Simulation summary

With PET-OMAD-S (machine-learned potential), we obtain for Pt substituting for Au in NbAu2 [Cmcm] (1 in 24) an energy of substitution of -0.9 eV.
With r2SCAN+rVV10, we obtain for an I dopant on a Se site in Mo2S2SeTe [No. 187] (on 1 of 6 sublattice sites) an energy of substitution of 1.7 eV.
With r2SCAN+SOC, we obtain for In substituting for Al (3-fold site) in Ba3Al5 [P63/mmc] (1 in 20) an energy of substitution of -0.5 eV.
With DFT (LDA), we obtain for Ca substituting for Sn in α-SnS [Pnma] (1 in 16) (remark: doubtful: it includes the strain energy of another functional's geometry) an energy of substitution of -3.0 eV.